Simulation summary

crystal & system & theory & remark & result \\
\hline
the gas-phase reaction TaH3Cp2 → TaH3Cp + Cp & - & CCSD(T)//PBE0-D3(BJ) & not checked against measurements & reaction enthalpy ΔrH at T = 298 K 478.0 kJ mol⁻¹ \\
gas-phase reaction MoEt6 → MoHEt5 + C2H4 & - & CCSD(T)//PBE0-D3(BJ) & not checked against measurements & reaction enthalpy ΔHr at T = 298 K 57.2 kJ mol⁻¹ \\
gas-phase reaction As(OiPr)3 + NH3 → As(NH2)(OiPr)2 + iPrOH & - & r2SCAN-D4//PBE0-D3(BJ) & not checked against measurements & reaction enthalpy ΔHr at T = 298 K 33.1 kJ mol⁻¹ \\
the gas-phase reaction AlCl → Al + Cl & - & r2SCAN-D4//PBE0-D3(BJ) & not checked against measurements & reaction enthalpy ΔrH at T = 298 K 501.5 kJ mol⁻¹ \\
the gas-phase protolysis TaCl5 + CH3CH(CH3)OH → Ta(CH3CH(CH3)O)Cl4 + HCl & - & r2SCAN-D4//ωB97X-D3(BJ) & the same calculation in ωB97M-V missed its lab check on transition metals' reaction enthalpies & enthalpy change of the reaction at 298 K -39.7 kJ mol⁻¹ \\
the gas-phase ligand exchange InF3 + AlH3 → InHF2 + AlH2F & - & ωB97M-V//ωB97X-D3(BJ) & not checked against measurements & enthalpy change of the reaction at 298 K -174.1 kJ mol⁻¹; Gibbs free energy change for the reaction at 100 °C and 1 bar -180.5 kJ mol⁻¹; Gibbs free energy change for the reaction at 200 °C and 1 bar -182.4 kJ mol⁻¹; Gibbs free energy change for the reaction at 300 °C and 1 bar -184.4 kJ mol⁻¹; Gibbs free energy change for the reaction at 400 °C and 1 bar -186.4 kJ mol⁻¹ \\
the gas-phase reaction MgF2 + NH3 → MgF(NH2) + HF & - & r2SCAN-D4//PBE0-D3(BJ) & not checked against measurements & reaction enthalpy ΔHr at T = 298 K 118.1 kJ mol⁻¹ \\
Ta(CH3)3Cl2 + Si2H6 → TaH(CH3)2Cl2 + CH3SiH2SiH3 (gas-phase ligand exchange) & - & ωB97M-V//ωB97X-D3(BJ) & not checked against measurements & enthalpy change of the reaction at 298 K -2.6 kJ mol⁻¹; Gibbs free energy change for the reaction at 100 °C and 1 bar -10.9 kJ mol⁻¹; Gibbs free energy change for the reaction at 200 °C and 1 bar -13.3 kJ mol⁻¹; Gibbs free energy change for the reaction at 300 °C and 1 bar -15.7 kJ mol⁻¹; Gibbs free energy change for the reaction at 400 °C and 1 bar -18.1 kJ mol⁻¹ \\
the gas-phase reaction WBr6 + NH3 → WBr5(NH2) + HBr & - & PBE0-D3(BJ) & not checked against measurements & reaction enthalpy ΔHr at T = 298 K 9.4 kJ mol⁻¹; ΔS(298 K, 1 bar) for the reaction 16 J/(mol K) \\
gas-phase reaction HfCp(OiPr)3 → HfCp(OH)(OiPr)2 + propene & - & r2SCAN-D4//PBE0-D3(BJ) & not checked against measurements & reaction enthalpy ΔHr at T = 298 K 74.3 kJ mol⁻¹ \\
gas-phase reaction Al(iPr-amd)(C2H5)2 → Al(CH3CH(CH3)NC(CH3)NCHCH3)(C2H5)2 + CH3 & iPr-amd: N,N'-diisopropylacetamidinate & r2SCAN-D4//PBE0-D3(BJ) & not checked against measurements & reaction enthalpy ΔrH at T = 298 K 280.7 kJ mol⁻¹ \\
the gas-phase ligand exchange Ni(CH2CHCH2)2 + Zn(C2H5)2 → Ni(CH2CHCH2)(C2H5) + Zn(CH2CHCH2)(C2H5) & - & CCSD(T)//ωB97X-D3(BJ) & not checked against measurements; a large T1 diagnostic & enthalpy change of the reaction at 298 K 92.9 kJ mol⁻¹ \\
vapor-phase conversion of IrCl(CO)3 into IrHCl2(CO)3 via HCl oxidative addition & - & PBE0-D3(BJ)//ωB97X-D3(BJ) & the same calculation in ωB97M-V missed its lab check on transition metals' reaction enthalpies; the path may end in a higher isomer of the product & enthalpy change of the reaction at 298 K -20.0 kJ mol⁻¹ \\
the gas-phase oxidative addition Rh(C2H4)Cp + CH4 → RhH(C2H4)(CH3)Cp & - & CCSD(T)//ωB97X-D3(BJ) & the same calculation in ωB97M-V missed its lab check on transition metals' reaction enthalpies & enthalpy change of the reaction at 298 K -40.1 kJ mol⁻¹ \\
the gas-phase ligand exchange TiI4 + SiCl4 → TiClI3 + SiCl3I & - & PBE0-D3(BJ)//ωB97X-D3(BJ) & not checked against measurements & enthalpy change of the reaction at 298 K 9.0 kJ mol⁻¹ \\
gas-phase reaction TiCp2Cl2 + H2O → TiCpCl2(OH) + CpH & - & ωB97M(2)//PBE0-D3(BJ) & not checked against measurements & reaction enthalpy ΔHr at T = 298 K 18.4 kJ mol⁻¹ \\
gas-phase reaction MoCl4 + NH3 → MoCl3(NH2) + HCl & - & PBE0-D3(BJ) & not checked against measurements & reaction enthalpy ΔHr at T = 298 K 47.9 kJ mol⁻¹; ΔS(298 K, 1 bar) for the reaction 16 J/(mol K) \\
HfCl4 + AlH(CH3)2 → HfHCl3 + Al(CH3)2Cl (gas-phase ligand exchange) & - & CCSD(T)//ωB97X-D3(BJ) & not checked against measurements & enthalpy change of the reaction at 298 K 27.4 kJ mol⁻¹ \\
the gas-phase reaction TiI4 → TiI3 + I & - & optB88-vdW//PBE0-D3(BJ) & not checked against measurements & reaction enthalpy ΔrH at T = 298 K 275.5 kJ mol⁻¹ \\
the gas-phase reaction SiH3Br → SiH2Br + H & - & CCSD(T)//PBE0-D3(BJ) & not checked against measurements & reaction enthalpy ΔrH at T = 298 K 381.3 kJ mol⁻¹ \\
the gas-phase reaction Pt(MeCp)Me3 + HF → Pt(MeCp)Me2F + CH4 & - & PBE0-D3(BJ) & not checked against measurements & reaction enthalpy ΔHr at T = 298 K 7.1 kJ mol⁻¹; ΔS(298 K, 1 bar) for the reaction -4 J/(mol K) \\
gas-phase reaction HfF4 + H2O → HfF3(OH) + HF & - & CCSD(T)//PBE0-D3(BJ) & not checked against measurements & reaction enthalpy ΔHr at T = 298 K 39.0 kJ mol⁻¹ \\
gas-phase reaction SiI3OC(CH3)(CHC(CH3)(O)) → SiI2OC(CH3)(CHC(CH3)(O)) + I & - & PBE0-D3(BJ) & - & reaction enthalpy ΔrH at T = 298 K 137.2 kJ mol⁻¹; reaction entropy change, ΔSr, at 298 K and 1 bar 129 J/(mol K) \\
gas-phase reaction MoCpH(CO)3 + H2 → MoH2(CO)3 + CpH & - & PBE0-D3(BJ) & not checked against measurements & reaction enthalpy ΔHr at T = 298 K 312.8 kJ mol⁻¹; ΔS(298 K, 1 bar) for the reaction 62 J/(mol K) \\
abstraction reaction RhCl3 + CH3 → RhCl2 + CH3Cl in the gas phase & - & r2SCAN-D4//ωB97X-D3(BJ) & the same calculation in ωB97M-V missed its lab check on transition metals' reaction enthalpies; a ground state's spin is unsure & enthalpy change of the reaction at 298 K -112.6 kJ mol⁻¹ \\
the gas-phase protolysis Ni(CH2CHCH2)Cp + HI → Ni(CH2CHCH2)I + CpH & - & ωB97M-V//ωB97X-D3(BJ) & this method missed its lab check on transition metals' reaction enthalpies & enthalpy change of the reaction at 298 K 25.7 kJ mol⁻¹; Gibbs free energy change for the reaction at 100 °C and 1 bar 9.6 kJ mol⁻¹; Gibbs free energy change for the reaction at 200 °C and 1 bar 5.6 kJ mol⁻¹; Gibbs free energy change for the reaction at 300 °C and 1 bar 1.8 kJ mol⁻¹; Gibbs free energy change for the reaction at 400 °C and 1 bar -1.8 kJ mol⁻¹ \\
gas-phase reaction ZnCl(OiPr) → ZnHCl + Me2CO & - & PBE0-D3(BJ) & not checked against measurements & reaction enthalpy ΔHr at T = 298 K 72.1 kJ mol⁻¹; ΔS(298 K, 1 bar) for the reaction 160 J/(mol K) \\
homogeneous gas-phase protolytic reaction between ZrCl4 and CH3OH producing Zr(CH3O)Cl3 and HCl & - & PBE0-D3(BJ)//ωB97X-D3(BJ) & the same calculation in ωB97M-V missed its lab check on transition metals' reaction enthalpies & enthalpy change of the reaction at 298 K -3.1 kJ mol⁻¹ \\
gas-phase abstraction Rh(C2H4)2(acac) + OH → Rh(CH3C(O)CHC(CH2)O)(C2H4)2 + H2O & acac: acetylacetonate & PW6B95-D3(BJ)//ωB97X-D3(BJ) & the same calculation in ωB97M-V missed its lab check on transition metals' reaction enthalpies & enthalpy change of the reaction at 298 K -98.8 kJ mol⁻¹ \\
the gas-phase reaction InMe2(NHEt) → InMe2(NH2) + C2H4 & - & PBE0-D3(BJ) & not checked against measurements & reaction enthalpy ΔHr at T = 298 K 77.9 kJ mol⁻¹; ΔS(298 K, 1 bar) for the reaction 157 J/(mol K) \\
gas-phase reaction Ru(acac)3 → Ru(CH3C(O)CHCO)(acac)2 + CH3 & acac: acetylacetonate & r2SCAN-D4//PBE0-D3(BJ) & not checked against measurements & reaction enthalpy ΔrH at T = 298 K 233.8 kJ mol⁻¹ \\
gas-phase protolysis Ir(acac)(cod) + HCl → Ir(cod)Cl + Hacac & Hacac: acetylacetone (enol), acac: acetylacetonate, cod: 1,5-cyclooctadiene & PBE0-D3(BJ)//ωB97X-D3(BJ) & the same calculation in ωB97M-V missed its lab check on transition metals' reaction enthalpies & enthalpy change of the reaction at 298 K 55.9 kJ mol⁻¹ \\